First-principles data

When Te<sub>Zr</sub> in zirconia [#137] (1 in every 8 substituted) is calculated with HSE06 (remark: doubtful: it includes the strain energy of another functional's geometry), the substitutional energy is 9.09 eV.

We ran HISS on a (100)-oriented surface of K<sub>2</sub>CdGeO<sub>4</sub> [#82] (film thickness 8.8 Å) and found that its theoretical bandgap energy is 4.42 eV.